amorphous SiO₂ covered with Si-CH₃ at 4.1 per 100 Å², one impact of a neutral 25 eV Xe atom, normally incident, aim offset 0.1 Å from the highest Si atom, line passing H (1.7 Å above the top) at 1.28 Å and C (0.8 Å above the top) at 1.40 Å, slab 0 K, depth origin at the host's highest atom, increasing downward, negative above | r²SCAN molecular dynamics (remark: one trajectory, not a mean; a learned potential made the glass) | distance from the impinging particle to its closest neighbor after 1.3 fs of simulation time: 3.35 Å | distance from the impinging particle to its closest neighbor after 11.8 fs of simulation time: 2.79 Å | distance from the impinging particle to its closest neighbor after 22.3 fs of simulation time: 2.35 Å | distance from the impinging particle to its closest neighbor after 32.8 fs of simulation time: 2.33 Å | distance from the impinging particle to its closest neighbor after 44.8 fs of simulation time: 2.38 Å | distance from the impinging particle to its closest neighbor after 56.8 fs of simulation time: 2.16 Å
gaseous Pd(O2CH)2, name: bis(formato)palladium | binary-encounter-Bethe (BEB) theory on G0W0 levels//ωB97X-D3(BJ) (remark: not checked against measurements) | Maxwellian EII rate coefficient at kT_e = 2 eV: 2.4e-16 m³/s | Maxwellian EII rate coefficient at kT_e = 3 eV: 2.3e-15 m³/s | Maxwellian EII rate coefficient at kT_e = 5 eV: 1.6e-14 m³/s | Maxwellian EII rate coefficient at kT_e = 10 eV: 9.3e-14 m³/s
hafnium monocarbide (HfC) (space group Fm-3m), yttrium incorporated on the hafnium sublattice | PBEsol on r²SCAN geometries (remark: not checked against measurements) | solution energy of Y relative to bulk Y and bulk Hf: 2.14 eV
surface reaction cyclo[CCHCH(O)CHCH](ads) → cyclo[CCHCHCHCH](ads) + O(ads) on Pt(111) | RPBE//rev-vdW-DF2 (remark: not checked against measurements) | reaction energy with each species adsorbed separately: 0.03 eV